Computed values

Cu₂ZnGeS₃Te [Cm], [001]–[010] shear strain: +4.5% by HISS+SOC → computed smallest direct gap 1.717 eV, strain energy 5.123 meV/atom, τ 1.773 GPa
intermetallic RuAl [Cmme] by DFT-PBEsol → electronic density of states near the Fermi level (within about 0.2 eV) 1.002 states/eV per atom
ordered LaRuSi₀.₅Ge₀.₅ [Imma] by DFT-PBEsol → electronic density of states near the Fermi level (within about 0.4 eV) 0.700 states/eV per atom, Voigt–Reuss–Hill shear modulus 40.11 GPa, Young's modulus E in the Hill approximation 102.9 GPa, highest phonon frequency at q = 0 for the cell used in the calculation 355.2 cm⁻¹, LaRuGe–LaRuSi mixing energy (P4/nmm endmembers as reference) -0.264 meV/atom, Hill-averaged Poisson ratio 0.282
AlIn₃N₂PAs [P1], uniaxial [001] strain of -2% by DFT-r2SCAN → strain energy 2.950 meV/atom, uniaxial stress σ (positive in tension) -2.442 GPa
NiNbTe (nickel niobium telluride) [P3m1] by r2SCAN+SOC → electronic density of states near the Fermi level (within about 0.2 eV) 0.809 states/eV per atom
NiAs-type TiAs, [11-20]–[1-100] shear strain: +3% by rev-vdW-DF2 → electronic density of states near the Fermi level (within about 0.2 eV) 0.825 states/eV per atom, average Fermi velocity 2.893 10⁵ m/s, strain energy 2.585 meV/atom, τ 1.548 GPa
intermetallic Ni₂AuIn [P4/mmm], in the Pd₂AuIn lattice by rev-vdW-DF2 → net magnetic moment μ 0.0 Bohr magnetons per atom
intermetallic TaNiRhZn [I-4m2] by DFT-r2SCAN (remark: doubtful) → electrical resistivity at 300 K 27 μΩ cm
stannite Cu2CdSnS4 [I-42m], +2.4% uniaxial strain along [001], other dimensions held by DFT-HSE06 → computed smallest direct gap 1.168 eV, strain energy 3.155 meV/atom, uniaxial stress σ (positive in tension) 1.936 GPa [lab value: unstrained Cu2CdSnS4 (stannite, I-42m): band gap = 1.24 eV (300 K, direct, average or recommended value)]
ordered ZnSe₀.₈Te₀.₂ [R3m] by TASK → orientationally averaged effective hole mass (harmonic average) 0.356 m_0
BaAl₂Se₂Te₂ [Cccm] by DFT-r2SCAN → frequency of the lowest Γ-point optical mode (negative values denote imaginary frequencies) 28.51 cm⁻¹, relative permittivity ε_r (electronic contribution, averaged over directions) 5.300, isotropically averaged refractive index n(λ → ∞) 2.302
Ag₂HgGeS₂Te₂ [Fmm2] by PET-OMat-S (machine-learned potential) → ΔE_f -0.1 eV atom⁻¹
Ga4As3P [Cm] by DFT-PBEsol → longitudinal wave velocity of the polycrystalline aggregate 5.117 km s⁻¹, S-wave velocity of the polycrystalline material 2.974 km s⁻¹, θ_D from elastic constants 350.6 K
BaZrS3 [Cmmm] by PET-OMat-S (machine-learned potential) → cell volume per atom 26 Å³/atom
CsNaPdH₂ (cesium sodium palladium hydride) [I4mm], (001)-plane biaxial strain: -1.5% by DFT-PBEsol → strain energy 1.180 meV/atom, average of the two in-plane principal stresses (tension taken as positive) -0.596 GPa
CsRb₂ScP₂O₈ [P-3m1] by DFT-r2SCAN (remark: without LO-TO splitting) → highest phonon wavenumber at q = 0 (without LO–TO splitting) 1133 cm⁻¹
ordered Ba₀.₅Ca₀.₅ [R-3m] by SOGGA11 → ΔE_f 0.1 eV atom⁻¹
intermetallic TiZn₃ [P4/mmm] by DFT-PBEsol → basal-plane ρ_e-ph at room temperature 10.55 μΩ cm, c-axis electron-phonon resistivity at room temperature 16.59 μΩ cm, electron-phonon coupling constant λ 0.287, mean free path of electrons at room temperature 9.024 nm
NiZrF₆ (nickel zirconium fluoride) [Fm-3m], +1.5% equibiaxial strain in (001), other strain components zero by PBE0-1/3 → largest on-site spin moment 1.844 Bohr magnetons, strain energy 5.122 meV/atom, average of the two in-plane principal stresses (tension taken as positive) 3.251 GPa
MnGa2S2O2 [C2] by EV93 (remark: not the ground state) → net magnetic moment μ 0.7 Bohr magnetons per atom
Li₂Ba₂ZrS₅ (lithium barium zirconium sulfide) [C2/m] by WC → m_e* 0.48 m_0
intermetallic Ni₂Cd₃ [P-3m1] by HSE03 → frequency of the lowest Γ-point optical mode (negative values denote imaginary frequencies) 92.00 cm⁻¹
LaCo₂GeP [I4mm] by MACE-MPA-0 (machine-learned potential) (remark: without LO-TO splitting) → highest phonon wavenumber at q = 0 (without LO–TO splitting) 317 cm⁻¹
ordered Mg₀.₅Zn₀.₅O [R3m], 2 GPa by PBEsol on HSE06 bands+SOC → orientation-averaged electron mobility at room temperature 222.1 cm²/Vs, electron mobility in the ab plane at room temperature 223.2 cm²/Vs, μ_n (∥ c, T = 300 K) 219.9 cm²/Vs
intermetallic PdNi₂Zn [P4/mmm] by HSE03 → cell volume per atom 13 Å³/atom
La₃LuO₆ (lanthanum lutetium oxide) [P3m1] by DFT-PBEsol → cell volume per atom 15 Å³/atom
Li₂ZnSiSe₄ [I-4] by DFT-r2SCAN → ΔE_f -1.0 eV atom⁻¹
W4Si3Ge5 [Imm2], at 15 GPa by DFT-HSE06 → cell volume per atom 13 Å³/atom
intermetallic YZrSn₄ [F-43m] by PET-MAD-S 1.6 (machine-learned potential) → ΔE_f 0.0 eV atom⁻¹
intermetallic Ba₆Sr₂MgCa₃ [Imm2], +1.5% uniaxial deformation along [100], cell otherwise fixed by HSE12 → computed E_g 0.0 eV
Ti2GaN [P63/mmc] by r2SCAN+SOC → ΔE_f -1.3 eV atom⁻¹
Na₃TeF [Pm-3m], uniaxial [111] strain of +2.4% by r2SCAN+D4 → frequency of the lowest Γ-point optical mode (negative values denote imaginary frequencies) 102.5 cm⁻¹, relative permittivity ε_r (electronic contribution, averaged over directions) 3.712, isotropically averaged refractive index n(λ → ∞) 1.927, optical anisotropy Δn (n_e − n_o) 0.018